reaction Ru(acac)2(CO)2* → Ru(acac)(CO)2* + acac* on Ru(0001) precovered with 7.5 H per nm², 1.59 nm² cell, acac: acetylacetonate by r2SCAN+rVV10//rev-vdW-DF2 (remark: the same calculation in rev-vdW-DF2 missed its lab check on clean surfaces' barriers; any barrier to entering the layer is left out; the saddle is mainly another motion than the bond's breaking) → apparent activation energy relative to the gas-phase reactant -2.44 eV
gaseous SbH2(SiH3), name: dihydrido(silyl)antimony by ωB97M-V without VV10//ωB97X-D3(BJ) (remark: not checked against measurements) → mean electronic polarisability at zero frequency 11.5 Å^3
fluorine-passivated Si(100)-2×1 surface with a single F on every dimer atom, Ga atom (in C2H6Ga; bonded to 2 C, and to Si of the surface) of reacted GaMe3 (split into C2H6Ga (on Si) and CH3 (on Si)), coverage 0.85 per nm² by r2SCAN ΔSCF on r2SCAN+rVV10 geometries (remark: not checked against measurements; other products may be lower) → XPS shift ΔE_B of Ga 2p3/2 relative to Ga with 3 C neighbours in trimethylgallium vapour -0.33 eV, initial-state part of the Ga 2p3/2 shift (relative to Ga bonded to 3 C in gaseous GaMe3) 1.67 eV, final-state (screening) part of the Ga 2p3/2 shift (relative to Ga bonded to 3 C in gaseous GaMe3) -2.00 eV
Al-substituted Si3Ge (P-4m2, 3.12% of Ge atoms replaced, dopant density 3.8×10²⁰ cm⁻³), ordered alloy, periodic array of neutral dopants, at the undoped r2SCAN lattice, no spin-orbit coupling by TASK on r2SCAN geometries (remark: not checked against measurements) → p/N_A 1
rutile SnO2, F(O) center, charge +1 by HSE → F–Sn interatomic distance (3 closest Sn neighbours) 2.20 angstrom, F–Sn bond-stretching force constant (3 nearest Sn neighbours) 1.7 eV/Å², distance between F and its nearest O neighbour 2.59 angstrom, spring constant for stretching between fluorine and the closest oxygen atom 3.7 eV/Å²
germanium (100)-(2×1) surface with one SH group and one hydrogen atom per dimer and the groups lined up on one side of the row, band of the bend of GeH bonded to three Ge (8 modes per cell), 1.3 nm² cell by GGA-PBEsol (remark: not checked against measurements; rough, from few k-points) → absolute IR intensity A per cell (E ∥ surface, both directions summed) 4300 km/mol
monoclinic CoSb2 (P21/c), r2SCAN structure, axes b < a < c by PBEsol + Boltzmann transport with a constant mean free path (remark: not checked against measurements) → relative resistivity change in a transverse magnetic field (orbital effect, averaged over three axes, B times mean free path of 100 T nm) 2.5 %, relative resistivity change in a transverse magnetic field (orbital effect, averaged over three axes, B times mean free path of 1000 T nm) 130 %, orbital Δρ/ρ (B ∥ I, three-axis average, Bℓ = 100 T nm) 0.79 %, orbital Δρ/ρ (B ∥ I, three-axis average, Bℓ = 1000 T nm) 19 %
loss of one H atom from adsorbed CH3C(CH2)NC to the Ni/Si-terminated NiSi(111) surface, leaving CH3C(CH)NC* and H* by optB88-vdW//rev-vdW-DF2 (remark: not checked against measurements; the surface itself rearranges) → reaction energy at infinite separation of the adsorbed species 0.10 eV
the reaction CH2CO* → CH2* + CO* on Pt(111) by optB88-vdW//rev-vdW-DF2 (remark: not checked against measurements) → reaction energy at infinite separation of the adsorbed species -0.38 eV
1T-HfS2 (P-3m1), Si on Hf's site by r2SCAN+rVV10 → Si–S nearest-neighbour bond length for charge -2 2.38 angstrom, Δr(Si) from the lattice site, q = -2 0.01 angstrom
gaseous MoF3(NH2), name: amidotrifluoromolybdenum by r2SCAN-D4//ωB97X-D3(BJ) (remark: not checked against measurements) → IE_v 8.36 eV, adiabatic ionization energy 7.89 eV, EA (vertical) 0.38 eV, AEA 1.41 eV, vertical detachment energy of the anion 2.27 eV
Al (Fm-3m), (7 -1 1) surface plane, unreconstructed, vicinal to (100) by r2SCAN+rVV10 on rescaled PBEsol geometries (remark: not checked against measurements) → work function Φ 4.35 eV
ZrN (Fm-3m) by RPBE on rescaled r2SCAN geometries (remark: not checked against measurements) → bulk ballistic conductance per unit area along [10-1] at room temperature 1.11 ×10¹⁵ S/m²
Si36O75H6 model of amorphous SiO2 with a 1:6 OH-to-Si ratio, reaction Si-OH + NH3 → Si-NH2 + H2O of one molecule with one Si-OH bond, at one 1.61 Å bond picked as typical, with the attacked Si bonded to 4 O, and the leaving O to 1 H and 1 Si at an angle of 119° to the bond by r2SCAN on r2SCAN+rVV10 geometries (remark: the same calculation in r2SCAN+rVV10 missed its lab check on reaction energies; the glass is a bond-switching model) → reaction energy E_rxn (w.r.t. the isolated molecule and bare glass, by-product outgassed, negative if downhill) 0.50 eV
gas-phase reaction AlH2(iPr) → AlH3 + propene by CCSD(T)//PBE0-D3(BJ) (remark: the same calculation in ωB97M-V missed its lab check) → ΔH^‡(298 K), single step 117.5 kJ mol⁻¹
amorphous SiBCN containing 8 atomic percent hydrogen (modeled as Si28B24N54C8H10), reaction B-N + HF → B-F + H-N of one molecule with one B-N bond, lowest found in a search over such bonds by PBE0-D3(BJ) on r2SCAN+rVV10 geometries (remark: the same calculation in r2SCAN+rVV10 missed its lab check on reaction energies; the glass is a bond-switching model; this glass's gap and easiest reactions may be those of defects; the attacked bond doesn't fully break) → energy change on reaction, starting from the free gas and the gas-free glass (negative when favoured) -2.69 eV